Calculated properties

Formula, Method, Remark, Segregation energy from its most stable site in bulk Ag (negative if bound) [eV]
Se diffusion within the Σ5 symmetric tilt grain boundary with (310) boundary plane and [001] tilt axis in fcc Ag, RPBE, the same calculation in r2SCAN missed its lab check, -0.43